Hf4Mo (R-3m) by r2SCAN meta-GGA => ρ 13.07 g cm⁻³, mean NN distance 2.764 Å, a-axis length 4.906 Å, lattice constant c 14.81 Å, average distance from the Hf site to its 14 nearest neighbors 3.198 Å
ordered Mg0.375Hg0.25Zn0.375S (P3m1) by HSE06 hybrid DFT => ρ 4.287 g cm⁻³, mean NN distance 2.413 Å, a-axis length 3.984 Å, lattice constant c 26.11 Å, average distance from the Mg site to its 4 nearest neighbors 2.438 Å
CdS2Sn4Te3 (I4/mmm) by r2SCAN meta-GGA => ρ 5.945 g cm⁻³, mean NN distance 2.902 Å, a-axis length 4.286 Å, lattice constant c 31.45 Å, average distance from the Cd site to its 6 nearest neighbors 3.094 Å
Ag2CuS2 (P21/c) by DFT (PBEsol) => ρ 6.595 g cm⁻³, mean NN distance 2.360 Å, a-axis length 3.451 Å, lattice constant b 8.217 Å, lattice constant c 6.355 Å, angle β between the conventional lattice vectors a and c 106.3 °
Ni3RuV2 (P4/mmm) by DFT (PBEsol) => ρ 9.017 g cm⁻³, mean NN distance 2.510 Å, a-axis length 2.510 Å, lattice constant c 11.07 Å, average distance from the Ru site to its 12 nearest neighbors 2.560 Å
Nb4PtRu3Si8 (I-42m) by r2SCAN meta-GGA => ρ 7.562 g cm⁻³, mean NN distance 2.553 Å, a-axis length 5.313 Å, lattice constant c 17.03 Å, average distance from the Ru site to its 8 nearest neighbors 2.538 Å
CrIr9V2 (P4/mmm) by r2SCAN meta-GGA => ρ 18.86 g cm⁻³, mean NN distance 2.678 Å, a-axis length 3.811 Å, lattice constant c 11.43 Å, average distance from the Ir site to its 12 nearest neighbors 2.694 Å
Li4O4Rh (I4/m) by r2SCAN meta-GGA => ρ 3.469 g cm⁻³, mean NN distance 1.915 Å, a-axis length 7.280 Å, lattice constant c 3.516 Å, average distance from the Rh site to its 4 nearest neighbors 1.907 Å
Ba3Gd2Se6 (I4/mmm) by DFT (PBEsol) => ρ 5.427 g cm⁻³, mean NN distance 2.829 Å, a-axis length 5.361 Å, lattice constant c 25.55 Å, average distance from the Gd site to its 5 nearest neighbors 2.722 Å
GaMoRh2 (I4/mmm) by r2SCAN meta-GGA => ρ 10.84 g cm⁻³, mean NN distance 2.708 Å, a-axis length 3.880 Å, lattice constant c 7.560 Å, average distance from the Mo site to its 12 nearest neighbors 2.720 Å
cubic nickel diphosphide by r2SCAN meta-GGA => ρ 4.989 g cm⁻³, mean NN distance 2.203 Å, a-axis length 5.436 Å, average distance from the Ni site to its 6 nearest neighbors 2.272 Å [expt.: density = 4.86 g/cm³ (pyrite, 298 K), a = 5.483 Å (pyrite, 298 K)]
GaLi8 (I4/mmm) by DFT (PBEsol) => ρ 1.271 g cm⁻³, a-axis length 8.937 Å, lattice constant c 4.096 Å